alpha-Al2O3 [R-3c], Ta_{Al} center, charge -1, spin 3/2, about C3 symmetry, nucleus: Al with 6 O at 1.87 to 1.99 Å, 2.69 Å from the atom with the most spin
functional: hybrid DFT (HSE06)
quadrupole coupling eQVzz/h of ²⁷Al: 1.83 MHz
field-gradient asymmetry η: 0.00
net spin on the atom (in its Voronoi cell): 0.020 electrons
net s spin on the atom (in its PAW sphere): -0.001 electrons
net p spin on the atom (in its PAW sphere): 0.002 electrons
net d spin on the atom (in its PAW sphere): 0.005 electrons